Simulation summary

| formula | space group | functional | minimum distance from La to its nearest neighbors [Å] | d_max from La to its first coordination shell [Å] |
|---|---|---|---|---|
| La3Al3N2O6 | Cm | GGA-PBEsol | 2.299 | 2.670 |
| LaYNb₂O₈ | C2, no. 5 | GGA-PBE | 2.463 | 2.518 |